First-principles data

* Ti3InN [Pm-3m], Sn substituting for Ti, 4.17% Sn: r²SCAN+rVV10 (remark: doubtful: the moment doesn't fit the electron count, so bands are partly filled on this k-mesh) total magnetization of the cell 8.685 μB, highest spin moment of any atom 0.531 μB
* Ag1 Cu4 F8 [C2/m, monoclinic], Ag_Cu[0] (site 1 of 2), simulation box of 26 atoms: DFT-PBEsol total magnetization of the cell 5.998 μB, highest spin moment of any atom 0.648 μB
* In2PbF4, neutral Pb-on-In antisite in a sheet, 28-atom cell: DFT (LDA) (remark: doubtful) total magnetization of the cell 0.333 μB, highest spin moment of any atom 0.226 μB
* ilmenite-type LiNbO3, Ru_Nb, on 1 of 8 sublattice sites: DFT-r2SCAN total magnetization of the cell 3 μB, highest spin moment of any atom 1.665 μB